First-principles data

formula & case & functional & remark & result \\
\hline
fcc Cu asymmetric Σ75 grain boundary (3 $\bar{4}$ 0)/(2 $\bar{1}$1 10) (52.2°) with interstitial H & stability rank 3 (of 151 sites, from the most stable down) by ML interatomic potential, 1.04 solute atoms per nm² of area & RPBE & not checked against measurements; may depend on the cell's size & segregation energy, E$_{seg}$ = E(segregated) − E(most stable site in bulk Cu) -0.21 eV \\
migration of chlorine in the plane of the coincidence interface between Cu(111) and the N-terminated (111) face of TiN & near-coincidence 4:3 cell, rotated through 30°, TiN layer under -2.4% and -2.4% in-plane strain & DFT-r2SCAN & this method missed its lab check; an idealized interface & E$_{segr}$ vs the solute in its ground-state site in bulk Cu (<0 = bound) -0.64 eV \\